OsHf$_{16}$Mg$_{15}$N$_{32}$ (space group P$\bar{4}$m2, no. 115), temperature: 300, carriers: holes, doping: 19 by DFT (r2SCAN) => second-best-axis μ$_{p}$ at room temperature computed with AMSET 15 cm²/Vs, polar optical phonon (POP) fraction of intrinsic hole scattering at room temperature 75 %, hole POP scattering rate at room temperature (undoped crystal) 30.3 per ps, AMSET-calculated mobility at room temperature for a hole concentration of 10¹⁹ cm⁻³ 10 cm²/Vs, AMSET-predicted p-type electrical conductivity at a carrier density of 10¹⁹ cm⁻³ and T = 300 K 16 S/cm, doping-optimised p-type AMSET power factor along the most favourable axis at room temperature 13.9 μW/(cm K²)